## Al3BP3As in Pmm2, (100) slab, 9.2 Å thick
HSE results
CBM depth below vacuum: 4.71 eV

## Mg2SSe in I-42d, (110) slab, 10.2 Å thick
rSCAN results
CBM depth below vacuum: 3.03 eV

## LaAgO in P4/nmm, (100) slab, 6.0 Å thick
HSE results
CBM depth below vacuum: 1.99 eV

## SrAuSbTe3 in P21/m, (010) surface, 4.4 Å film
GGA-PBEsol results
CBM depth below vacuum: 4.10 eV

## HgZnTe2 in I-42d, (110) slab, 11.1 Å thick
DFT-LDA results
CBM depth below vacuum: 4.18 eV

## Ba3In2Bi4, (010)-cut slab, film thickness ~7 Å, plane indexed on the ordered lattice, Al replacing the outermost In atoms
WC results
CBM depth below vacuum: 2.99 eV

## cupric molybdate-III, (010) slab, 14.5 Å thick
v2-sregTM results
remark: not the ground state
CBM depth below vacuum: 6.38 eV

## Ba2SrS3 in Immm, (001) slab, 13.2 Å thick
HSEsol+SOC results
CBM depth below vacuum: 1.44 eV